an adlayer of atomic Si on Ni/Si-terminated NiSi(111) (1.16 nm² cell) was studied in rev-vdW-DF2 (remark: not checked against measurements; at best metastable in rev-vdW-DF2), where its average formation energy per adsorbate at a coverage of 13.8 nm⁻², relative to gas-phase SiH₄ and H₂ equals -0.18 eV and its average formation energy per adsorbate at a coverage of 15.5 nm⁻², relative to gas-phase SiH₄ and H₂ equals -0.09 eV.
Within rev-vdW-DF2, surface-bound SiH on the (111) facet of molybdenum (1.2 nm² of surface per periodic cell) (remark: lies above a mixture of thinner and denser layers in rev-vdW-DF2) is found to have an average formation energy per adsorbate at a coverage of 3.3 nm⁻², relative to gas-phase SiH₄ and H₂ of -2.21 eV.
an adlayer of ScCp on Sc/Si-terminated ScSi(010) (axes c < a < b) (1.16 nm² of surface per periodic cell) was studied in optB88-vdW//rev-vdW-DF2 (remark: not checked against measurements), where its adsorbate formation energy averaged over the layer, 0.9 nm⁻², with chemical potentials set by Sc(s), CH₄(g) and H₂(g) equals 4.44 eV, its adsorbate formation energy averaged over the layer, 3.4 nm⁻², with chemical potentials set by Sc(s), CH₄(g) and H₂(g) equals 3.70 eV and its adsorbate formation energy averaged over the layer, 4.3 nm⁻², with chemical potentials set by Sc(s), CH₄(g) and H₂(g) equals 3.73 eV.
Within RPBE//rev-vdW-DF2, the (110) facet of CoAl, Al/Co-terminated, with adsorbed N(CH₃)₂ (0.91 nm² of surface per periodic cell) (remark: not checked against measurements; the surface itself rearranges; at best metastable in rev-vdW-DF2; a forced packing, past saturation) is found to have a ΔE_f per adsorbate at θ = 8.8 nm⁻² (ref. CH₄(g), NH₃(g), H₂(g)) of 5.51 eV.